Simulation summary

| compound | space group | method | remark | energy of formation [eV/atom] |
|---|---|---|---|---|
| Y$_{2}$AuCd | Fm$\bar{3}$m | PBEsol | - | -0.61 |
| AlAsS4 | I-4 | HSE06 | - | -0.50 |
| CaCuBi | Pnma | HSE06 | doubtful: it includes the strain energy of another functional's geometry | -0.60 |
| rhombohedral double perovskite Ba$_{2}$BiTaO$_{6}$ | - | PBEsol | - | -2.66 |
| ordered RbLiSe$_{0.5}$Te$_{0.5}$ | P4mm | PBEsol | - | -1.12 |
| W4SeTe7 | P3m1 | r²SCAN+rVV10 | - | -0.13 |
| AuNi$_{2}$Sn$_{3}$ | P6$_{3}$/mmc | MS1 | doubtful: it includes the strain energy of another functional's geometry | -0.31 |
| Ca2TaPt4Si3 | P-4m2 | PBEsol | - | -0.88 |
| CuNiPt$_{2}$ | P$\bar{1}$ | PET-OMat-S (machine-learned potential) | - | -0.08 |
| HfZr2Pt4Bi4 | Aem2 | MACE-MPA-0+D3(BJ) (machine-learned potential) | - | -0.58 |
| TiMoN2 | P63/mmc | LAK | doubtful: it includes the strain energy of another functional's geometry | -1.01 |
| Pd3RuTe6 | Cm | MACE-MPA-0 (machine-learned potential) | - | -0.24 |